Calculated properties

According to r²SCAN+rVV10, the reaction BCl3(g) → BCl2* + Cl* (dissociative adsorption; the two halves go to neighbouring atoms of two dimers in one row) at whichever two nearby dimer atoms give the lowest path (bare Si and bare Si) on clean Si(001)-2×1 (2.36 nm² cell) has a ZPE shift of the initial-state adsorption energy (before reaction) of 0.00 eV.
At the r²SCAN+rVV10 level, the reaction O-H* + SiPh(OMe)3 → O-SiPh(OMe)2* + MeOH (first ligand exchange) on hydroxylated m-HfO2(-111), OH_t = 2.3 nm⁻² and OH_br = 2.3 nm⁻² (t = terminal, br = bridging) (1.31 nm² cell) shows a ZPE shift of the initial-state adsorption energy (before reaction) of 0.01 eV and a zero-point correction to ΔE_rxn, from the separated reactants to the separated products of -0.02 eV.